Simulation summary

* Sr4AgTa3O12 [P21/c, #14], (010) surface: r²SCAN surface energy σ 0.62 J/m2
* Ca3In2Si3O12 garnet: HSE06 theoretical Eg (direct) 5.66 eV
* RbTa8B2Te8 [Cm]: r²SCAN surface energy weighted by Wulff facet area fractions 0.12 J/m2, fractional area of the dominant set of symmetry-equivalent faces on the Wulff polyhedron 37 %, flatness of the Wulff construction 1.51, Wulff shape elongation 7.17, formation energy at a particle size of 5 nm -0.570 eV per atom
* Ba10(AsO4)6(O2) [P-3, #147]: r²SCAN formation enthalpy -2.48 eV per atom
* MgZnSi2N4 [Pc]: HSE06 cell volume per atom 10.4 Å³/atom
* ordered Hf0.25Ti0.75SiO4 [P-4m2, #115]: HSE06 bandgap calculated with spin–orbit coupling (SOC) 4.29 eV
* BaTi(PO4)2 [C2/m], (101) surface: r²SCAN surface energy σ 0.64 J/m2
* Hf3AgB4Bi2 [P-6m2, #187]: PBEsol shear modulus 31 GPa, E 85 GPa
* K2Nd18Te21 [P-62m]: r2SCAN+rVV10 shear modulus 18 GPa, E 46 GPa
* TaNi [R-3m, #166], (0001) surface: r²SCAN surface energy σ 2.44 J/m2
* LaMgSn [Pnma, #62], (210) surface: r²SCAN electron work function 3.66 eV
* RhNbO4 [Cmmm]: r²SCAN shear modulus 74 GPa, E 202 GPa
* ordered MgSe0.75S0.25 [P-43m, #215], (110) surface: r2SCAN+rVV10 surface energy σ 0.66 J/m2
* Zr5Ge4 [P63/mcm, #193], O interstitial (O_{i}): r²SCAN interstitial oxygen binding energy 2.32 eV, effective volume of one added oxygen atom 10.7 Å³
* CoNiB2 [Amm2, #38]: r²SCAN maximum local moment m_max 0.67 Bohr magnetons, saturation magnetisation μ_0M_s 0.00 T, magnitude of the spin polarisation P at the Fermi energy 0.00 %, E(lowest non-FM order) − E(FM) -24 meV per magnetic atom
* nickel chromate [Cmcm, #63], (011) surface, slab: large: the study of adsorption in HSE06+D4 (starting from r2SCAN's structures) ΔE_ads(OH) at the HSE06-D4 level 1.70 eV